Computed values

Calculations on cubic KHgCl3 [Pm-3m, no. 221] with HSE12s yield an atomic volume of 29 Å^3/atom.

With MACE-MPA-0 (machine-learned potential), we obtain for Ca2AlGaSn2H2 [P3m1] (remark: without LO-TO splitting) a maximum zone-center phonon frequency (no LO-TO splitting) of 1389 1/cm.

With DFT-PBEsol, we obtain for hexagonal LaAuPb [P6_3mc, no. 186] a crystallographic density Dx of 11.43 g/cm3, an average nearest-neighbor distance of 2.973 Å, a lattice parameter a of 4.843 Å, a c-axis length of 7.771 Å and a mean bond length between the Pb site and its 3 nearest neighbours of 2.894 Å.

Calculations on tetragonal Ni5Mn2Sb [I4/mmm, no. 139] with MACE-MPA-0 (machine-learned potential) yield a bulk elastic modulus of 136 GPa.

With BEEF-vdW, we obtain for tetragonal TaZnGa2 [P4/mmm, no. 123] an electronic DOS in a window of about ±0.2 eV centered on the Fermi energy of 0.520 states/eV per atom.

Calculations on triclinic MgY2Zn2Cd2 [P-1, no. 2] (P-1-type order, 43% pairs of dissimilar atoms) with HSE03 (remark: doubtful: it includes the strain energy of another functional's geometry) yield an energy relative to the C2/m ordering of 16.69 meV atom⁻¹.

Calculations on monoclinic MnRh2SO8 [P2/m, no. 10] with OFR2 yield an electronic DOS in a window of about ±0.4 eV centered on the Fermi energy of 0.362 states/eV per atom, a spin polarization P close to the Fermi level of 8.92 % and a maximum atom-resolved spin moment of 2.722 Bohr magnetons.

With DFT-HSE06, we obtain for trigonal InScPt2Ga2 [P-3m1, no. 164] (at 2.5 GPa) an electronic DOS in a window of about ±0.2 eV centered on the Fermi energy of 0.320 states/eV per atom.

With r²SCAN+D3(BJ)-ATM+SOC, we obtain for rhombohedral Zr2WTi2C5 [R-3m, no. 166] (at 8 GPa) an electronic DOS in a window of about ±0.4 eV centered on the Fermi energy of 0.226 states/eV per atom.

Calculations on trigonal AlGeTe3 [P-31m, no. 162] with rev-vdW-DF2 yield a calculated smallest valence-to-conduction band gap at the same k-point of 0.984 eV.

With MACE-MPA-0 (machine-learned potential), we obtain for monoclinic Cs2CuSnTeSe3 [Cm, no. 8] an atomic volume of 36 Å^3/atom.

With DFT-HSE06, we obtain for tetragonal K2ZrTaN6 [P4/mmm, no. 123] (P4/mmm-type order, 33% pairs of dissimilar atoms) a calculated electronic band gap of 0.0 eV.